First-principles data

According to PBEsol, Ir (fcc) sigma-3 (111)[11̄0] symmetric tilt grain boundary containing B (1 solute atom per 0.77 nm²) (remark: the same calculation in r2SCAN missed its lab check) has a solute trapping energy at the most stable trap site relative to an interstitial site in bulk Ir, negative if trapped of 0.01 eV.